Calculated properties

formula; space group; case; functional; remark; result
deprotonation of [B(C6H6O7)(OH)(H2O)] in water to give [B(C6H5O7)(OH)]⁻, H2O and H⁺; -; ligand, in any protonation state: citrate; r2SCAN-D4/SMD//B3LYP-D4 with no outer waters and a literature proton hydration energy; "the same calculation in ωB97M-V/SMD missed its lab check; the method's mean absolute error on like measurements is 4.0 log units"; acid ionization constant (pK_a) at 25 °C -4.0
the reaction HCOOH* → CHOH* + O* on Ru(0001) precovered with 2.9 CH2CHCH2 per nm²; -; 1.02 nm² cell; optB88-vdW//rev-vdW-DF2; "the same calculation in rev-vdW-DF2 missed its lab check on clean surfaces' barriers; an adsorbed state may be short-lived"; reverse Ea relative to isolated adsorbed products 1.03 eV
amorphous In-Zn oxide (In:Zn = 2:1); -; metal atom (of those within 4 Å) whose 1s level changes most at an O vacancy (charge +2); HSE06 ΔSCF on r2SCAN geometries; "not checked against measurements; a learned potential made the glass; without the cell's charged background, about 0.2 eV higher per unit of positive charge; some sites aren't minima in HSE06; some sites include a lasting rearrangement of the glass"; "avg. ΔBE(In 3d) (24 In sites, vs. mean In BE of the defect-free film) 0.28 eV; minimum In 3d core-level binding-energy shift over 24 In sites (relative to the In mean in the defect-free film) -0.11 eV; In 3d BE shift vs. the defect-free film's In mean (highest of 24 sites occupied by In) 0.75 eV; In 3d XPS binding-energy shift from the element's average in the defect-free film (mean over the 5 sites 4-fold coordinated by O) 0.46 eV; In 3d XPS binding-energy shift from the element's average in the defect-free film (mean over the 16 sites 5-fold coordinated by O) 0.24 eV; In 3d XPS binding-energy shift from the element's average in the defect-free film (mean over the 3 sites 6-fold coordinated by O) 0.18 eV"
(001) SnF4; -; "ligand transfer F* + BCl3 → Cl* + BFCl2, which hands Cl to a top Sn atom (originally bonded to 6 F; already with 2 Cl in place of as many F), in-plane supercell area: 1.65 nm2"; r2SCAN+rVV10; not checked against measurements; "adsorption energy of the reactant in the initial state, negative when bound -0.31 eV; reaction energy before product desorption, relative to the separated reactants 0.25 eV"
Ge; -; nitrogen–carbon complex (N_Ge–C_Ge), at the measured lattice, charge 0, spin 1/2, about C3v symmetry, nucleus: Ge with 1 C at 1.99 Å and 3 Ge at 2.47 to 2.50 Å, 1.99 Å from the atom with the most spin, mean of 3 alike; DD-PBE0 on HSE06 geometries; the isotropic part lacks core polarization; "⁷³Ge isotropic HF parameter a 8.26 MHz; b(⁷³Ge) (hyperfine tensor with A∥ = a + 2b) -0.22 MHz"
hydroxylated monoclinic HfO2(-111), with 2.3 terminal OH and 2.3 bridging OH per nm²; -; "band of the Hf-O stretch of O bonded to Hf and Si (mixed with the antisymmetric Hf-O stretch of O bonded to three Hf and Si; Si-O stretch of O bonded to three Hf and Si; one mode per cell) at the reacting site after the step O-H* + Si(nPr)Cl3 → O-Si(nPr)Cl2* + HCl, 1.3 nm² cell"; r2SCAN+rVV10; the product may have lower forms; "mean bond length ⟨r⟩ of the stretching bonds 2.048 Å; k∥ (Cartesian, interatomic, along the bond) 10.3 eV/Å²; contribution of the assigned motion to the band 51 %"
GeO2 on Ge(001); -; "O atom (bonded to 2 Ge at 1.74 to 1.77 Å with an angle of 129°; 4.2 Å from the defect's centre; at the interface) at a Ge dangling bond (backed by three Ge) (charge -1; 1.1 Å into the Ge from the interface) in a stack"; HSE06 ΔSCF; "atoms' shifts narrowly missed their lab check; one small model of the interface"; EB(O 1s, with defect) − EB(O 1s, same atom without defect) -0.28 eV
Cu; Fm-3m, cubic; ordered alloy formed by replacing 1 out of every 16 Cu atoms with Mg, Cu15Mg, no net charge, symmetry Im-3m, stretched along [110], other stresses zero; r2SCAN; -; "stored elastic energy at 8.1% elongation 19.1 meV/atom; stored elastic energy at 8.8% elongation 21.0 meV/atom; stored elastic energy at 10% elongation 24.4 meV/atom"
diffusion of the pair of substitutional Mn and a vacancy on Si sites in bulk C11b MoSi2; -; -; r2SCAN; not checked against measurements; migration energy 0.77 eV
a-Al2O3 (7.2 OH/nm²); -; "F atom (in a molecule with no bond to the surface; bonded to C; F-C 1.35 Å; one of 2 alike) of intact adsorbed hexafluorobutadiene, adsorbate coverage of 0.90 per nm²"; r2SCAN ΔSCF on r2SCAN+rVV10 geometries; "not checked against measurements; one small patch, and a learned potential made the glass; the surface is metastable, as it has a lower form"; "F 1s chemical shift referenced to F bonded to C in gas-phase C4F6 (F–C 1.35 Å) -1.26 eV; initial-state part of the F 1s shift (relative to F bonded to C in gaseous C4F6, F-C 1.35 Å) -0.41 eV; final-state (screening) part of the F 1s shift (relative to F bonded to C in gaseous C4F6, F-C 1.35 Å) -0.85 eV"
stack of 6 MoS2 monolayers in AbA BcB AbA CaC AbA BcB order; -; stacking order: bottom → top, anions: uppercase; optB86b-vdW; not checked against measurements; "lattice constant (fixed at the monolayer value) 3.161 Å; potential step (top vacuum minus bottom vacuum) -59.1 mV; vertical 2D polarization (up is positive) -0.523 pC/m"
amorphous InGaZnO4 generated with a cooling rate of 3 K/ps; -; "O atom (neighbours Ga at 1.84 Å (which has 4 O), In at 2.16 Å (4 O), In at 2.19 Å (6 O), In at 2.44 Å (6 O); 2.66 Å from the defect) at an O vacancy (charge +2; the missing O was bonded to 2 In, 1 Ga and 1 Zn; nearest metals Zn at 2.3 Å, Ga at 2.3 Å, In at 2.4 Å, In at 2.4 Å and Zn at 3.7 Å)"; LAK with a full core hole on r2SCAN geometries; "such values missed their lab check; a learned potential made the glass"; "O K-edge NEXAFS onset shift referenced to the same atom without the defect -0.07 eV; shift in the center of gravity of the O K-edge absorption relative to the same atom without the defect 0.16 eV"
the reaction CH2CN* → CHCN* + H* on Ni/Si-terminated NiSi(010) (axes b < a < c); -; -; rev-vdW-DF2; -; "C–H distance in the transition state, breaking bond 1.60 Å; magnitude of the TS imaginary frequency with the slab atoms held fixed 1124 cm⁻¹; q_ads(TS), net Bader charge -1.44 e; ΔZPE‡ (forward) -0.19 eV"
C; Fd-3m; interstitial Ti, neutral; PBEsol (partly with r2SCAN force constants) + T-matrix; "not checked against measurements; from a small supercell, whose images affect the defect strongly"; lowest frequency of resonant phonon scattering, identified from phase shifts, sharp or broad 9.9 THz
α-cristobalite SiO2(101) with 4.9 single silanols per nm²; -; "C atom (in C2H6O3P; bonded to 3 H and O; one of 2 alike) of the adsorbed product of the step O-H* + PO(OMe)3 → O-PO(OMe)2* + MeOH, coverage 0.61 per nm²"; r2SCAN+rVV10; the product may have lower forms; "C–H bond length 1.09 Å; C–O bond length 1.45 Å; height h above the top non-H atom of the adsorbate-free slab 2.2 Å"
non-crystalline In–Ga–Zn oxide with [In]:[Ga]:[Zn] = 3:2:1; -; "O atom (bonded to 1 In and 2 Ga; 2.79 Å from the defect) at interstitial H (charge -1; as H on metal; nearest metals Ga at 1.6 Å, Zn at 1.8 Å, Ga at 2.9 Å, Ga at 3.2 Å and In at 3.4 Å)"; LAK on r2SCAN geometries; "such values missed their lab check; a learned potential made the glass; usually not the lowest form at this charge"; ¹⁷O C_Q 5.96 MHz